First-principles data

calcium fluoride (#225), Cl at an interstitial site / DD-RSH-CAM (remark: a lower state may be missing; the host's gap may be too wide; this method missed its lab check) / (+1/−1) charge transition level above the VBM 5.58 eV / (+1/−1) charge transition level below the CBM 7.77 eV